DFT results

When a carbon interstitial adjacent to a carbon interstitial in cubic diamond (carbon) (charge +1, C2h symmetry, local vibrational mode: the highest of 5 found about its light atoms, shared by the defect's C and C) is calculated with r²SCAN (remark: the defect has a further local mode, which wasn't calculated), the change in harmonic wavenumber when both of the defect's carbon-12 atoms are replaced by carbon-13 is -47.8 1/cm.
We ran LAK on r²SCAN geometries on an O atom (bonded to 3 Ga; 3.02 Å from the defect) at an O vacancy holding one H (charge -1; as H on metal; the missing O was bonded to 1 In, 1 Ga and 2 Zn; nearest metals Zn at 1.4 Å, Ga at 1.6 Å, Zn at 2.3 Å, In at 2.4 Å and Ga at 3.4 Å) in amorphous In-Ga-Zn oxide (In:Ga:Zn = 1:3:2) (remark: such values missed their lab check; a learned potential made the glass; it may ionize in a larger cell; metals trap two of the electrons, and in HSE06 such forms are almost never as stable as charge +1) and found that its C_Q(¹⁷O) is 5.44 MHz.